DFT results

amorphous In-Ga oxide (In:Ga = 1:1), Ga atom (neighbours O at 1.81, 1.89 and 1.91 Å; H at 1.61 Å; nearest metal In at 2.97 Å; 1.61 Å from the defect) at an O vacancy holding one H (charge -1; as H on metal; the missing O was bonded to 3 In and 1 Ga; nearest metals Ga at 1.9 Å, In at 2.4 Å, In at 2.6 Å, In at 2.7 Å and In at 3.1 Å)
functional: r2SCAN meta-GGA
remark: not checked against measurements; a learned potential made the glass; it may ionize in a larger cell; metals trap two of the electrons, and in HSE06 such forms are almost never as stable as charge +1; includes a lasting rearrangement of the glass; without the cell's charged background, about 0.2 eV higher per unit of positive charge; with the core hole its sign may differ
initial-state Ga 1s binding-energy shift (relative to its element's mean in the defect-free film): 0.27 eV
initial-state Ga 1s binding-energy shift (relative to the same atom without the defect): 0.40 eV

amorphous indium gallium zinc oxide with an atomic ratio of In:Ga:Zn = 5:1:6, Ga atom (neighbours O at 1.82, 1.88, 1.90, 2.02 and 2.16 Å; nearest metal Zn at 2.91 Å), defect-free, melt-quenched sample 6
functional: r2SCAN meta-GGA
remark: not checked against measurements; a learned potential made the glass
initial-state Ga 1s binding-energy shift (relative to its element's mean in the defect-free film): 0.02 eV

Ga-Zn-O in the amorphous phase (Ga:Zn at. ratio 5:1), Ga atom (neighbours O at 1.86, 1.95, 1.98 and 2.25 Å; H at 1.55 Å; nearest metal Ga at 3.02 Å; 1.55 Å from the defect) at an O vacancy holding one H (charge -1; as H on metal; the missing O was bonded to 3 Ga; nearest metals Ga at 1.9 Å, Ga at 2.0 Å, Ga at 2.5 Å, Ga at 2.9 Å and Zn at 3.0 Å)
functional: r2SCAN meta-GGA
remark: not checked against measurements; a learned potential made the glass; metals trap two of the electrons; includes a lasting rearrangement of the glass; without the cell's charged background, about 0.2 eV higher per unit of positive charge; with the core hole its sign may differ
initial-state Ga 1s binding-energy shift (relative to its element's mean in the defect-free film): 0.01 eV
initial-state Ga 1s binding-energy shift (relative to the same atom without the defect): 0.03 eV